First-principles data

amorphous InGaZnO4 cooled from the melt at 270 K/ps, In atom (bonded to 5 O; to 6 O without the defect; 3.46 Å from the defect) at an O vacancy holding two H (charge +2; as one H on metal and a hydroxyl; the missing O was bonded to 2 In and 1 Ga; nearest metals Ga at 1.8 Å, In at 2.4 Å, Zn at 2.9 Å, In at 3.0 Å and In at 3.7 Å); r²SCAN (remark: not checked against measurements; a learned potential made the glass; without the cell's charged background, about 0.2 eV higher per unit of positive charge; with the core hole its sign may differ); In 1s BE shift (initial state only) vs. mean In BE of the defect-free film: 0.30 eV; initial-state In 1s core-level shift (CLS) from the same atom's binding energy in the pristine structure: 0.22 eV